Computed values

| compound | system | functional | remark | transition level above valence band of monoclinic HfO2 (+1/0) [eV] |
|---|---|---|---|---|
| O vacancy near the interface of monoclinic-phase HfO2(001) on an amorphous SiO2 layer | 0.7 Å into the monoclinic HfO2 from interface 1 | r²SCAN | one site in one model; a metastable level in HSE06; the defect moves or rebonds away from this site; its rebonding leaves an atom further out short of a bond; the same calculation in HSE06 missed its lab check | 3.58 |